When a surface Cu atom (bonded to 9 Cu, and to C and Co of the adsorbate; 0.1 Å above the adsorbate-free surface's top heavy atom; one of 2 alike) beside intact adsorbed Co(CO)3(NO) on bare Cu(111) (coverage 1.14 per nm²) is calculated with PBEsol ΔSCF on r2SCAN+rVV10 geometries (remark: its lab check passed, but had no case like this), the Cu 2p3/2 core-level binding energy (CLBE, Fermi-level reference, aligned to one measured peak) is 932.68 eV and the E$_B$(Cu 2p3/2) − E$_B$(substrate Cu 2p3/2) is -0.14 eV.